{"formula": "amorphous InGaZnO4 of low density (5.53 g/cm³)", "case": "Ga atom (bonded to 4 O; 3.75 Å from the defect) at an O vacancy (charge +2; the missing O was bonded to 1 Ga and 2 Zn; nearest metals Zn at 2.3 Å, Ga at 2.3 Å, Ga at 3.0 Å, Zn at 3.2 Å and Ga at 3.8 Å)", "xc": "HSE06 on r2SCAN geometries", "remark": "such values missed their lab check; a learned potential made the glass; includes a lasting rearrangement of the glass", "C_Q (e²qQ/h) of ⁷¹Ga [MHz]": -13.3}